[DFT (r2SCAN)] tetragonal Ir-In compound IrIn2 in I4/mcm, (101) slab, 6.4-Å-thick slab: vacuum work function = 4.5 eV
[DFT (LDA)] tetragonal cobalt aluminum germanide CoAlGe in P4/nmm, (100) slab, 7.8-Å-thick slab (remark: doubtful: the differences between the cells may be largely numerical noise or rounding): vacuum work function = 4.8 eV
[DFT (r2SCAN)] tetragonal Mn-Pd-Al compound MnPd3Al4 in P4/mmm, (110) slab, 8.4-Å-thick slab: vacuum work function = 4.7 eV
[DFT (r2SCAN)] CaScSe2 in R-3m, (10-10) surface, 3.4 Å film: vacuum work function = 4.0 eV
[DFT (PBEsol)] tetragonal Mg-Rh-Ni compound MgRh2Ni in I-4m2, (100) slab, 7.5-Å-thick slab: vacuum work function = 4.5 eV
[DFT (r2SCAN)] rhombohedral lanthanum gallium telluride La2GaTe in R-3m, (11-20) slab, 10.8-Å-thick slab: vacuum work function = 2.6 eV
[HLE17] Y2GeAs, (010)-oriented film, about 11 Å thick, orientation given in the ordered crystal's axes, with lutetium in place of the outermost yttrium (remark: doubtful: the run may have ended in a false, metastable or unconverged electronic or spin state): vacuum work function = 4.6 eV
[DFT (PBEsol)] YPt5Al2 in I4/mmm, (100) surface, 8.1 Å film: vacuum work function = 4.5 eV
[DFT (r2SCAN)] monoclinic yttrium aluminum silicide Y2Al3Si2 in C2/m, (001) slab, 19.3-Å-thick slab: vacuum work function = 3.8 eV
[HSE12] Cr2GaC in R-3m, (11-20) surface, 8.5 Å film (remark: doubtful): vacuum work function = 4.0 eV
[DFT (PBEsol)] CaPdNiP2 in I-4m2, (100) surface, 8.0 Å film: vacuum work function = 4.0 eV
[TM] Pd4Te in Fdd2, (010) surface, 13.2 Å film: vacuum work function = 4.6 eV
[SOGGA] cubic Hf-Rh-Cu-Zn compound HfRhCuZn in F-43m, (110) slab, 6.6-Å-thick slab: vacuum work function = 4.2 eV
[r²SCAN+D3(BJ)] Zr3S5Te, phosphorus at the sulfur position (site 1 of 2) in a sheet, 1/20 substitution (remark: doubtful): vacuum work function = 6.3 eV
[DFT (r2SCAN)] hexagonal Y-Pt-Sn compound YPt2Sn in P6_3/mmc, (10-10) slab, 3.9-Å-thick slab: vacuum work function = 3.8 eV
[AM05] hexagonal Rh-Cu-Ga compound RhCu3Ga3 in P6_3/m, (0001) slab, 10.3-Å-thick slab: vacuum work function = 4.5 eV
[DFT (PBEsol)] B31 nickel monosilicide, (001) slab, 13.8-Å-thick slab: vacuum work function = 4.5 eV; vs measured: NiSi (Pnma): work function = 4.82 eV
[SOGGA] Ti-Ta compound Ti2Ta, (10-11)-oriented film, ~9 Å thick, outermost Ti replaced by Sc: vacuum work function = 3.7 eV
[DFT (PBEsol)] tetragonal Ta-Nb-Pd compound Ta5Nb4Pd in P4/mmm, (101) slab, 12.8-Å-thick slab: vacuum work function = 3.7 eV
[DFT (PBEsol)] HfCuZn in P-62m, (10-10) surface, 17.5 Å film: vacuum work function = 4.0 eV
[hybrid DFT (HSE06)] cesium molybdenum telluride CsMo3Te3, (10-10)-oriented film, ~9 Å thick, outermost Cs replaced by Rb (remark: doubtful: the k-mesh, or the interpolation on it, may be too coarse): vacuum work function = 3.1 eV
[hybrid DFT (HSE06)] silver, (311)-oriented film, ~10 Å thick, outermost Ag replaced by Pt: vacuum work function = 5.3 eV
[r²SCAN+rVV10] Mg3Zr4 in P63/m, (0001) surface, 5.0 Å film: vacuum work function = 3.9 eV
[r²SCAN+SOC] tetragonal lanthanum rhodium phosphide LaRhP in I4_1md, (110) slab, 4.3-Å-thick slab: vacuum work function = 2.9 eV